Computed values

Calculations on NaAuC2N2 [R-3] (at 10 GPa) with DFT-r2SCAN yield a lattice parameter a of 5.802 Å, a unit-cell parameter c of 25.18 Å, a D$_{calc}$ of 5.538 g/cm3, a ⟨d$_{NN}$⟩ of 1.489 Å, a shortest Na–neighbor distance in the first coordination shell of 2.304 Å and a largest Na–ligand distance in the first coordination shell of 2.359 Å. With DFT-r2SCAN, we obtain for Mg$_4$ZrSnO$_8$ (magnesium zirconium tin oxide) [P2/m] ((001) biaxial strain, ε = +3%) a lattice parameter a of 5.293 Å, a lattice parameter b of 3.184 Å, a unit-cell parameter c of 9.721 Å, a D$_{calc}$ of 4.410 g/cm3, a ⟨d$_{NN}$⟩ of 2.047 Å and a shortest Mg–neighbor distance in the first coordination shell of 2.021 Å.